Simulation summary

laitakarite (Bi4Se3) (space group R-3m, No. 166), +1.2% uniaxial strain parallel to [11-20] by GFN1-xTB (tight binding) => strain energy E_s 0.609 meV per atom, σ_uniaxial (tensile > 0) 0.592 GPa